DFT results

Q: What does optB88-vdW//rev-vdW-DF2 give for the reaction Ru(CH3)Cp(CO)2(g) + 14 N2O(g) → Ru(s) + 8 CO2(g) + 4 H2(g) + 14 N2(g) (remark: this method missed its lab check, putting depositions too far uphill)?
A: The ΔE_rxn (electronic) is -33.79 eV, the reaction Gibbs energy at 200 °C with all gaseous species at partial pressures of 1 bar is -42.20 eV, the reaction Gibbs energy at 300 °C with all gaseous species at partial pressures of 1 bar is -43.69 eV and the reaction Gibbs energy at 400 °C with all gaseous species at partial pressures of 1 bar is -45.21 eV.